| Compound | Symmetry | Case | Theory | Result |
|---|---|---|---|---|
| Cl3 I2 Ta1 | P-1 | H_i, in the growth that favours it most | r²SCAN+rVV10 with HSE06 band edges | E_form at the VBM (q = +1) 0.06 eV; E_form at the VBM (q = 0) 1.52 eV; E_form at the VBM (q = -1) 3.66 eV |
| Bi2O2Te0.375Se0.625 | I4/mmm | configurationally random alloy | DFT (r2SCAN) | volume 19 A^3/atom |